First-principles data

## substrate-free HfO2 film 8 cation layers thick, cut parallel to the (100) plane of the tetragonal P42/nmc crystal, indexed on a 3.6 × 3.6 × 5.2 Å cell, with 3 NH3 taken up on each face per 37 Å² cell
r2SCAN+rVV10 results
remark: not checked against measurements; some molecules are loosely bound and turn easily; sensitive to the arrangement of H
d_7,8 (cation layers numbered from the higher-E_vac surface): 1.503 angstrom